{"compound": "clean Cu(111) compared with amorphous SiO2 with an OH density of 4.1 nm⁻²", "system": "initial uptake of HfCl4 after the inhibitor pivalic acid (100 Pa; a layer with a one-molecule gap in each cell wherever it stays), precursor pressure of 10 Pa", "method": "transition-state theory on rev-vdW-DF2//r2SCAN+rVV10 (no better than guessing on published processes)", "remark": "this method missed its lab check on sticking probabilities; first steps on ideal surfaces, not a film's selectivity; one patch of a glass that a learned potential made; the slab has a lower form; this approach missed its lab check on selectivity; uptake on Cu(111) is rough; uptake on SiO2 may be too low", "decadic logarithm of the uptake rate ratio r(Cu(111))/r(SiO2) at 150 °C": 0.1}